* ordered PbS0.5Se0.5 in C2/m: DFT-LDA (remark: doubtful: it includes the strain energy of another functional's geometry) ΔH_f -0.5 eV/atom
* K2HgSiS3Se in Cm: GGA-PBEsol (remark: without LO-TO splitting) highest-frequency Γ mode without LO–TO splitting 517 cm-1
* NaIBr2 in P63/mmc: r2SCAN meta-GGA ΔH_f -1.1 eV/atom
* Al6Si5 in R-3c, same cell size and shape as Al6Ge5: r2SCAN meta-GGA (remark: without LO-TO splitting) highest-frequency Γ mode without LO–TO splitting 398 cm-1